DFT results

Q: What does LAK on r²SCAN geometries give for an O atom (bonded to 1 In and 3 Zn; to 2 In and 2 Zn without the defect; 2.81 Å from the defect) at an O vacancy (charge 0; the missing O was bonded to 3 In and 1 Ga; nearest metals In at 2.2 Å, Ga at 2.2 Å, In at 2.4 Å, In at 2.8 Å and In at 3.0 Å) in amorphous InGaZnO4 of low density (5.53 g/cm³) (remark: such values missed their lab check; a learned potential made the glass)?
A: The C_Q (e²qQ/h) of ¹⁷O is 3.15 MHz.